First-principles data

With PBEsol, we obtain for BiCaAsO6 [P312] a static dielectric constant ε_0 of 12.
With PBEsol, we obtain for LiIBr2 [C2/m] (remark: doubtful) a static dielectric constant ε_0 of 12.